Q: What does RPBE//r²SCAN+rVV10 give for the removal of one surface atom as Ir(g) on F adsorbed on clean Ir(100), coverage 6.8 nm⁻² (1.18 nm² supercell) (remark: not checked against measurements; an upper bound)?
A: The lowest removal energy found among the sites, with any ligands supplied by the surface is 6.54 eV.

Task: estimate the r²SCAN result for the C-Au pair (C_Si–Au_Si) in diamond cubic silicon (spin-polarized, total moment 0 μB at charge state +1 and 1 μB at charge state 0) (remark: from an extrapolated curve; such barriers missed their lab check, and real ones can be far lower).
Answer: classical electron capture barrier at charge +1 from the configuration coordinate diagram 2.12 eV, ΔEb for e⁻ capture (Marcus), initial charge state +1 1.50 eV and activation barrier for capture of a hole at charge 0, Marcus model 0.01 eV

Q: What does HISS + one-dimensional multiphonon theory with HSE06 coupling give for Ir replacing Ti in rutile (titania) (spin-polarized, total moment 1 μB at charge state 0 and 0 μB at charge state -1) (remark: depends on the cell's size; the host also self-traps holes; other routes probably dominate; such values missed their lab check badly, and real capture can be far faster)?
A: The direct nonradiative multiphonon hole capture cross section at T = 300 K, initial charge state -1 is 4e-22 cm².

Task: estimate the r²SCAN result for the vacancy-Zn pair (V_O–Zn_Cu) in copper(I) oxide (Cu2O) (Pn-3m) (charge -1, atom: O with 3 Cu at 1.84 to 1.86 Å and 1 Zn at 2.01 Å, 2.0 Å from the defect).
Answer: O Bader charge q (ground state) -1.13 e and defect-induced change in the Bader charge on oxygen -0.03 e

Q: What does LDA give for In-doped layered hexagonal GaN (8.33% of cation sites, layers held flat) (+3% biaxial strain relative to the wurtzite phase's (0001) plane, one Ga44In4N48 SQS cell) (remark: not checked against measurements)?
A: The energy referenced to the wurtzite film is 425.0 meV per formula unit.

Q: What does HSE06 + one-dimensional multiphonon theory give for the vacancy-Ca pair (V_Ga–Ca_Ga) in beta-gallium(III) oxide (Ga sites with 4 O at avg. 1.84 Å and 6 O at avg. 2.00 Å, spin moment 2 μB for charge +2 and 1 μB for charge +1, metastable state at charges +2 and +1) (remark: one charge is never the lowest (negative U); the same atoms are lower as another defect; may be a broken-symmetry spin state; the carrier changes its orbital on the way; the host also self-traps holes; from an extrapolated curve; the repulsion is overstated; such values missed their lab check badly, and real capture can be far faster)?
A: The direct nonradiative multiphonon hole capture cross section at T = 300 K, initial charge state +1 is 7.5e-23 cm², the direct nonradiative multiphonon hole capture cross section at T = 450 K, initial charge state +1 is 2.2e-21 cm², the hole trapping coefficient at 300 K via direct multiphonon emission, trap charge state +1 prior to capture is 4.5e-16 cm³/s and the local Arrhenius activation energy of the cross-section for capturing a hole at charge +1, near 300 K is 0.24 eV.

Q: What does PBEsol ΔSCF on r²SCAN+rVV10 geometries give for a surface Zn atom (bonded to 3 O, and to N of the adsorbate; 1.0 Å below the adsorbate-free surface's top heavy atom) beside the adsorbed product of the step Hf(NMe2)3* → Hf(NMe2)2* + NMe2* (earlier: Hf(NMe2)4 dissociates at its bond to NMe2) on clean surface of InGaZnO4 in the amorphous phase (adsorbate coverage of 0.86 per nm²) (remark: its lab check passed, but had no case like this; one small patch, and a learned potential made the glass; its calibration, in a metal, may not carry over; the product may have lower forms)?
A: The Zn 2p3/2 core-level binding energy (CLBE, from the surface's pre-adsorption vacuum level, aligned to one measured peak) is 1027.36 eV.

Q: What does r²SCAN give for an additional Ar atom in a-Ti35Al15N50 (in one cell, at the highest saddle of the easiest endless path, with nearby atoms Ti 2.32, N 2.44, Al 2.51, N 2.52, N 2.57, Ti 2.59, Al 2.61 Å away, without zero-point energy) (remark: not checked against measurements; a cell of the glass isn't fully settled; the settled glass's own saddles weren't calculated, which makes the barrier unsure; an unconverged hop may be higher; for H in metallic glasses such barriers are mostly above the measured ones; a learned potential made the glass)?
A: The apparent activation energy of Ar permeation per atom, gas-phase reference is 7.03 eV.

Q: What does r²SCAN+rVV10 give for a gain peak (mostly the O-H stretch of hydrogen-bonded OH bonded to Si) in the infrared difference spectrum (after less before, reacting groups only, field normal to the surface, 20 cm-1 line width) of the step O-MoOCl3* + H2O → O-MoOCl2(OH)* + HCl (earlier: MoOCl4 binds at O-H and loses Cl as HCl) on α-cristobalite SiO2(101) surface with 4.9 single silanol groups per nm² (1.6 nm² surface cell) (remark: such values missed their lab check in r2SCAN+rVV10; the product may have lower forms)?
A: The ω_harm is 3509 cm^-1.

Task: estimate the ωB97M-V/SMD//B3LYP-D4 result for Int2 (Ga(OH)2(H2O)-AsH2 + H3PO4, Ga–As cleavage, GaAs cluster model, aq.) (6 further explicit waters, etchant at 1 mol/L, a path on which the metal first binds the new group; at this point: with the bond whole and a new group other than water on the metal).
Answer: Wiberg bond index of the Ga–As bond to the leaving group 0.52 and IAO charge on the leaving As 0.34 e

Task: estimate the unimolecular rate theory on ωB97M-V//PBE0-D3(BJ) result for gaseous RhCl(PF3)2 (10 Pa in a N2 background of 100 Pa) (remark: this method missed its lab check on main-group rates; faster routes may be missing).
Answer: log10 of an upper bound on the total one-step unimolecular decomposition rate in s⁻¹ at 100 °C -9.3, log10 of an upper bound on the total one-step unimolecular decomposition rate in s⁻¹ at 200 °C -3.0 and log10 of an upper bound on the total one-step unimolecular decomposition rate in s⁻¹ at 300 °C 1.0

Q: What does ωB97X-D3(BJ) give for the gas-phase oxidative addition Rh(EtCp)(CO) + PH3 → RhH(EtCp)(PH2)(CO)?
A: The net charge on the Rh atom in reactant 1 by Hirshfeld partitioning is 0.21 e, the separation between the P and H atoms of the second reactant's reacting bond is 1.42 Å, the BO_Mayer(P–H) of the reacting bond in reactant 2 is 0.98 and the Hirshfeld (stockholder) charge of phosphorus in the second reactant is 0.02 e.

Task: estimate the rev-vdW-DF2 result for a cluster of 3 antimony atoms on an octahedrally coordinated (1T) HfS2 monolayer (most stable configuration found, no reaction with the surface) (remark: the same calculation in r2SCAN+rVV10 missed its lab check).
Answer: cluster binding energy per atom vs. separated adatoms on the surface (positive = bound) 1.53 eV, E_detach (one atom to an isolated adatom) 2.46 eV and per-atom atomisation energy of the adsorbed cluster into gas-phase atoms, leaving the clean slab 2.32 eV

Q: What does r²SCAN on r²SCAN+rVV10 geometries give for an O atom (bonded to C; one of 5 alike) of intact adsorbed W(CO)6 on Al2O3 (amorphous, 7.2 surface F per nm²) (adsorbate coverage of 0.90 per nm²) (remark: one small patch, and a learned potential made the glass; the surface is metastable, as it has a lower form)?
A: The ground-state QTAIM charge of O is -1.12 e, the Bader charge of O with the core hole (hole charge included) is -0.67 e, the core-hole-induced increase in the adsorbate's Bader electron count (overestimates CT) is 0.05 and the CLS_max − CLS_min for O 1s over like atoms (initial state) is 0.38 eV.

Q: What does DD-r²SCAN give for the F-Li pair (F_i–Li_Ga) in wurtzite gallium(III) nitride (spin-polarized, total moment 1 μB at charge state 0 and 0 μB at charge state -1) (remark: the same atoms are lower as another defect)?
A: The E(0/1−) - E_VBM is 1.32 eV and the E_CBM - E(0/1−) is 2.37 eV.

Q: What does LAK on r²SCAN geometries give for GaSb (F-43m) with Se on 6.25% of the Sb sites (1.1×10²¹ cm⁻³) (periodic array of neutral dopants, at the undoped r2SCAN+rVV10 lattice, no spin-orbit coupling) (remark: not checked against measurements)?
A: The band-unfolding weight on the Fermi surface is 63 %, the projection of the band onto Se atoms at the Fermi surface is 6.9 % and the contribution of the replaced host atom to the band at the Fermi surface before doping is 3.3 %.

Task: estimate the transition-state theory with Eckart tunneling on ωB97M-V//ωB97X-D3(BJ) (ωB97X-V for some structures) result for the gas-phase proton-transfer reaction WH2(O)F2 + H2 → WH3(O)F + HF (remark: this method missed its lab check on rates).
Answer: common logarithm of the high-pressure limiting rate coefficient in cm³ molecule⁻¹ s⁻¹ at 100 °C -28.0, common logarithm of the high-pressure limiting rate coefficient in cm³ molecule⁻¹ s⁻¹ at 200 °C -24.6, common logarithm of the high-pressure limiting rate coefficient in cm³ molecule⁻¹ s⁻¹ at 300 °C -22.5 and common logarithm of the high-pressure limiting rate coefficient in cm³ molecule⁻¹ s⁻¹ at 400 °C -20.9

Q: What does r²SCAN+rVV10 give for a single Nb adatom on 1L-MoTe2 (remark: this method missed its lab check on metal adatoms; the adatom is metastable, as it's lower once it enters or rearranges the surface)?
A: The Ead, free-atom reference (negative for exothermic adsorption) is -2.151 eV.

Task: estimate the LDA result for monoclinic Hf0.5Zr0.5O2, space group P21/c, with La on 6.25% and W on 3.12% of cation sites (no applied stress, one SQS realization with cell contents Zr15Hf14La2WO64) (remark: not checked against measurements).
Answer: smallest of the three pseudocubic lattice parameters 5.104 Å, second-longest pseudocubic lattice parameter 5.193 Å and longest pseudocubic lattice parameter 5.247 Å

Task: estimate the binary-encounter-Bethe (BEB) theory on G0W0 levels//ωB97X-D3(BJ) result for gaseous Zn(OAc)2 (name: bis(acetato)zinc) (remark: not checked against measurements).
Answer: total ionization cross section at an incident electron energy of 12 eV 0.190 Å², total ionization cross section at an incident electron energy of 15 eV 1.32 Å², total ionization cross section at an incident electron energy of 20 eV 4.48 Å², total ionization cross section at an incident electron energy of 30 eV 9.84 Å², total ionization cross section at an incident electron energy of 50 eV 15.2 Å² and total ionization cross section at an incident electron energy of 70 eV 17.1 Å²

Q: What does rev-vdW-DF2 give for cleavage of one Al–N(CH3)2 bond in adsorbed Al(N(CH3)2)3 to give Al(N(CH3)2)2* + N(CH3)2* on the Al-terminated RuAl(100) slab precovered by 5.0 Cl atoms per nm² (supercell area of 1.61 nm²) (remark: the layer rearranges into a higher form than its reference, and a lower one may exist)?
A: The Al-N bond length in the transition state (breaking bond) is 2.83 Å, the ν‡ (magnitude of the imaginary frequency, fixed slab) is 159 cm^-1, the q_Bader(ads) at the TS is -0.29 e and the ZPVE correction to the forward barrier height is -0.04 eV.

Task: estimate the HSE06 ΔSCF on r²SCAN geometries result for an O atom (neighbours Zn at 1.86 Å (which has 4 O), Zn at 1.91 Å (5 O), In at 2.04 Å (5 O); H at 2.17 Å; 2.16 Å from the defect) at an O vacancy with one H 2.5 Å away (charge -1; as H on metal; the missing O was bonded to 1 In and 3 Zn; the metals nearest to the vacant site are Zn at 1.5 Å, Zn at 1.7 Å, In at 2.1 Å, Zn at 2.1 Å and Zn at 3.1 Å) in amorphous indium zinc oxide with an atomic In:Zn ratio of 1:3 (remark: not checked against measurements; a learned potential made the glass; it may ionize in a larger cell; metals trap two of the electrons, and in HSE06 such forms are almost never as stable as charge +1; without the cell's charged background, about 0.2 eV higher per unit of positive charge).
Answer: O 1s BE shift vs. mean O BE of the defect-free film -0.74 eV

Q: What does rev-vdW-DF2 give for the reaction Ru(cod)(CO)3* + O* → Ru(cod)(CO)2* + CO2* on Ru(0001) precovered with 7.5 O per nm² (1.59 nm² cell, cod: 1,5-cyclooctadiene) (remark: the barrier may be too low, as DFT didn't follow the whole path; DFT didn't follow the whole path)?
A: The Ru-O bond length in the transition state (breaking bond) is 2.37 Å, the C-O separation at the saddle point for the nascent bond is 1.81 Å, the ν‡ (magnitude of the imaginary frequency, fixed slab) is 472 cm^-1, the q_Bader(ads) at the TS is -1.04 e and the ZPVE correction to the forward barrier height is -0.02 eV.

Task: estimate the HSE06 on r²SCAN+rVV10 geometries result for wurtzite AlN with Mg on 18.8% of the cation sites and compensating vacancies on 6.25% of the N sites (stress-free, single Al39Mg9N45 special quasirandom structure, lowest-barrier path found without constraints for polarization reversal in 48 formula units).
Answer: calculated E_gap (at the transition state) 1.97 eV

Task: estimate the r²SCAN result for an O atom (bonded to 2 In and 2 Zn; 2.61 Å from the defect) at interstitial H (charge -1; as H on metal; nearest metals In at 1.8 Å, In at 2.1 Å, In at 2.4 Å, Zn at 3.0 Å and Zn at 3.1 Å) in amorphous indium zinc oxide with an atomic In:Zn ratio of 2:1 (remark: not checked against measurements; a learned potential made the glass; usually not the lowest form at this charge; without the cell's charged background, about 0.2 eV higher per unit of positive charge; with the core hole its sign may differ).
Answer: O 1s BE shift (initial state only) vs. mean O BE of the defect-free film 0.00 eV and initial-state O 1s core-level shift (CLS) from the same atom's binding energy in the pristine structure -0.17 eV

Q: What does ωB97M-V//r²SCAN+rVV10 give for the reaction GeH3SiH3(g) + H* → GeH3* + SiH4(g) (exchange with a surface group; the molecule's Ge atom gives one of its own H atoms to the leaving group, and takes the surface's) at a surface Ge atom on H-passivated Ge(110) (1.36 nm² supercell) (remark: not checked against measurements)?
A: The adsorption energy before reaction (negative if bound) is -0.31 eV, the ΔE_rxn from the separated reactants to the separated products is -0.41 eV, the energy of the adsorbed products relative to the separated reactants, before desorption is -0.59 eV and the desorption energy of the volatile product is 0.18 eV.

Task: estimate the ωB97M(2) with measured sublimation enthalpies and rev-vdW-DF2's formation energy of the solid result for the reaction 2 Ni(iPr-amd)2(g) + 4 [Al(CH3)2Cl]2(g) → Ni2Al3(s) + 4 Al(iPr-amd)Cl2(g) + Al(CH3)3(g) + 13 CH3(g) (iPr-amd: N,N'-diisopropylacetamidinate) (remark: the same calculation in ωB97M-V missed its lab check).
Answer: ΔH_rxn(298 K) 16.63 eV

Q: What does PBE0-D3(BJ) on r²SCAN+rVV10 geometries give for the reaction Na-O + NH3 → Na-NH2 + H-O of one molecule with one Na-O bond in vitreous Na2Si2O5 (at one typical 2.24 Å bond of the attacked NaO5 unit, leaving-group O attached to 1 Si and 3 Na, its other bonds at 86°, 116° and 120° to this one) (remark: barely checked against measurements; a learned potential made the glass; other bonds change too; probably about 0.2 eV too low, to judge by coupled cluster on molecules; the search is unsure in glasses with a metal; the attacked bond doesn't fully break; includes a lasting rearrangement of the glass; a higher saddle may lie on the way)?
A: The barrier height ΔE‡ relative to the infinitely separated molecule and glass is 1.68 eV.

Task: estimate the ωB97X-D3(BJ) result for gaseous Co(EtCp)(OH)⁺ (singlet, cation of: (ethylcyclopentadienyl)(hydroxo)cobalt) (remark: a ground state's spin is unsure).
Answer: zero-point energy correction 4.271 eV

Q: What does r²SCAN give for a regular Si atom (as a self-trapping site) near the interface of nitrided SiO2 on Si(001) (1.3 Å deep in the a-SiO2 layer measured from interface 1, bonded to 2 N and 2 O) (remark: one site in one model; shallow levels aren't counted)?
A: The q for all EF within the Si band gap is 0.00 e.

Q: What does ωB97M-V/SMD//B3LYP-D4 give for breaking of the germanium-oxygen (Ge-O) bond of the GeO2 model cluster Ge(OH)3-OGe(OH)3 by ethanedioic acid in water (3 added explicit waters, c(etchant) = 1 mol/L, along the associative path) (remark: this method missed its lab check; the vibrations don't confirm a saddle)?
A: The relative electronic energy of TS6 (Ge-O breaking) vs. separated reactants is -52.6 kJ mol⁻¹.

Q: What does optB88-vdW//rev-vdW-DF2 give for Rh(CH2CHCH2)3(a) → Rh(CH2CHCH2)2(CH2CHCH)(a) + H(a) on the Rh(111) surface with a preadsorbed oxygen density of 5.1 atoms/nm² (supercell area of 1.57 nm²) (remark: the same calculation in rev-vdW-DF2 missed its lab check on clean surfaces' barriers; an adsorbed state may be short-lived)?
A: The activation barrier relative to the adsorbed reactant is 0.88 eV.